Computed values

hydroxylated (101) surface of α-cristobalite SiO2, 4.9 OH nm⁻², all single silanols, reaction O-V(NEtMe)3* → O-V(NEtMe)(NMeCHMe)* + HNEtMe (hydrogen transfer between ligands; following O-H* + V(NEtMe)4 → O-V(NEtMe)3* + HNEtMe; the grafted V is bonded to one O of the surface), A = 1.63 nm² per surface cell by transition-state theory on HSE06-D3(BJ)//r2SCAN+rVV10 (remark: not checked against measurements) -> base-10 logarithm of the barrier-crossing rate constant in s⁻¹ at 100 °C -9.1, base-10 logarithm of the barrier-crossing rate constant in s⁻¹ at 200 °C -4.5, base-10 logarithm of the barrier-crossing rate constant in s⁻¹ at 300 °C -1.5, base-10 logarithm of the barrier-crossing rate constant in s⁻¹ at 400 °C 0.6